[HSE06 (relaxed in HSE06)] peroxide center from intrinsic hole trapping in amorphous InGaZnO4 (q = +2), on atoms at most a few Å from an O site at the VB maximum, starting bond distances to Zn/Zn/In = 1.87/1.90/2.06 Å, EC − EF = 0, ref. perfect film (remark: a learned potential made the glass; not checked against measurements, and a related check on crystals missed; one site in one model): energy of formation for charge state +2 = 3.90 eV
[r2SCAN] wurtzite Al0.83Sc0.17N with La on 4.17% of the cation sites, stress-free, one quasi-random Al38Sc8La2N48 cell, uniform polarization reversal through the layered hexagonal structure (remark: the same calculation in r2SCAN+rVV10 missed its lab check; real films switch at far lower fields): intrinsic Ec from the steepest slope of the path (forward) = 25.4 MV/cm, intrinsic Ec from the steepest slope of the path (backward) = 25.7 MV/cm
[r2SCAN] pristine, atomically flat bcc Mo(211), 1×1 surface unit cell (remark: not checked against measurements): R_inter (fraction of electrons reflected into another band) = 0.16
[HSE06] diamond cubic Si (Fd-3m), B on Si's site next to N on Si's site, charge -1, spin 1/2, about C3v symmetry, nucleus: Si with 1 B at 2.01 Å and 3 Si at 2.36 to 2.38 Å, 2.01 Å from the atom with the most spin, mean of 3 alike (remark: sensitive to the k-mesh): net spin within the atom's Voronoi cell = 0.016 electrons, s-projected spin magnetization within the atom's PAW sphere = -0.003 electrons, site-projected net spin of p character (PAW sphere) = -0.008 electrons, d contribution to the site's PAW-sphere spin magnetisation = 0.008 electrons
[HSE06 on r2SCAN geometries] CdTe (F-43m), N substituting for Te at the (111) coherent twin boundary, rotation twin, q = -1 (remark: not checked against measurements): dopant segregation energy at the site closest to the fault plane, taken from the side of the polar fault with the lower dopant energy, negative values meaning segregation is favored = 0.012 eV, dopant segregation energy at the most favorable site near the fault, taken from the side of the polar fault with the lower dopant energy, negative values meaning segregation is favored = 0.009 eV
[HSE06 (partly with r2SCAN force constants) + T-matrix and Boltzmann transport] zinc-blende AlP (F-43m), Mg on Al's site, charge -1, no free-carrier scattering, 1e20 defects/cm³ (remark: the same calculation in r2SCAN missed its lab check on dopants that give free carriers; the defect's scattering is probably a little low): loss of lattice thermal conductivity (LTC) at 300 K = 29 %, thermal resistivity increment ΔW (300 K) = 3.9 m K/kW
[r2SCAN on r2SCAN+rVV10 geometries] hydroxylated m-ZrO2(-111) at a bridging OH coverage of 4.5 nm⁻², C atom (in C6H13S; bonded to 3 H and C) of reacted HexSH (split into C6H13S (on Zr) and H (on O)), at a coverage of 0.75/nm² (remark: other products may be lower): ground-state QTAIM charge of C = 0.05 e, Bader charge of C with the core hole (hole charge included) = -1.08 e, adsorbate Bader electron gain in the core-hole state (overstates charge transfer) = 0.08
[PBEsol] lone W adatom at a square-microfaceted A step on Ru(0001) (remark: the adatom is metastable, as it's lower once it enters or rearranges the surface): dNN(Ru) at the step foot = 2.40 Å, QTAIM charge at the foot of the step = 0.56 e, magnitude of the Hirshfeld spin moment at the step's foot = 0.00 μB
[RPBE on rescaled r2SCAN geometries] AlRu (Pm-3m), cleavage along the (211) plane, interlayer spacing 1.22 Å at the cut, mixed Ru/Al termination on both faces (remark: not checked against measurements; may be of another magnetic state): relaxed cleavage energy (sum over both faces, 1×1 cell) = 4.70 J m⁻², rigid W_sep (both faces together, unrelaxed) = 4.83 J m⁻², rigid-block cohesive strength estimated at the separation of maximum traction in r2SCAN = 29.9 GPa
[r2SCAN+rVV10] ZrO2:(Nb,N) in the polar Pca2₁ phase, 3.12% cation-site Nb and 1.56% anion-site N, zero stress, one Zr31NbO63N SQS supercell, best unconstrained minimum-energy path found for switching 32 f.u.: cell volume per cation at the saddle point = 33.94 Å³, calculated band gap Eg (at the transition state) = 3.75 eV
[optB86b-vdW] 5-layer stack of MoS2 in AbA CaC BcB CaC AcA stacking, stacking listed bottom to top, anions in uppercase (remark: not checked against measurements): interlayer distance between the facing atomic planes of layers 1 and 2 from the bottom = 3.035 Å, interlayer distance between the facing atomic planes of layers 2 and 3 from the bottom = 3.035 Å, interlayer distance between the facing atomic planes of layers 3 and 4 from the bottom = 3.035 Å, interlayer distance between the facing atomic planes of layers 4 and 5 from the bottom = 3.059 Å
[CCSD(T)//ωB97X-D3(BJ)] the gas-phase dissociative electron attachment e⁻ + Sn(SiH3)3 → Sn(SiH3)2⁻ + SiH3 (remark: not checked against measurements): 0 K thermochemical threshold energy = 0.02 eV